Calculated properties

WTeS (space group C2/m, no. 12), sheet, 2 layers
functional: HSE06
conduction band minimum below the vacuum level: 3.59 eV

SnSSe (space group P3m1, no. 156), sheet, 2 layers
functional: PBE+D3(BJ)
conduction band minimum below the vacuum level: 5.45 eV

SnO (space group Pmn2_1, no. 31), sheet, 2 layers
functional: r²SCAN+rVV10
conduction band minimum below the vacuum level: 3.08 eV
observed: SnO (P4/nmm): electron affinity 3.8 eV (printed film about 4 nm thick, UPS)

wurtzite GeC(10-10) surface (space group P6_3mc, no. 186), 8.4 Å film, hydrogen-capped
functional: HSE06@PBE
conduction band minimum below the vacuum level: 1.33 eV

Sb2S3 (space group C2/m, no. 12), sheet, 2 layers
functional: PBEsol+D3(BJ)
conduction band minimum below the vacuum level: 4.83 eV

ordered WS1.5Se0.5 (space group Cm, no. 8), sheet, 2 layers
functional: PBEsol
remark: doubtful
conduction band minimum below the vacuum level: 4.25 eV

Al4PN3, sheet
functional: LDA
conduction band minimum below the vacuum level: 3.32 eV

Cs2NiF6 (space group Fm-3m), (110) surface, 9.4 Å film
functional: PBE
conduction band minimum below the vacuum level: 5.84 eV